Calculated properties

Experiment gives Co (Fm-3m) a saturation moment per atom of 1.7 μB (close-packed cubic). According to DFT-LDA, Co (Fm-3m) has a magnetic moment per atom of 1.6 μ_B/atom.
According to GW (G₀W₀@PBE), GeSi3O8 (Cmmm, No. 65) (+1% biaxial strain in the (001) plane) has a calculated band gap of 6.5 eV.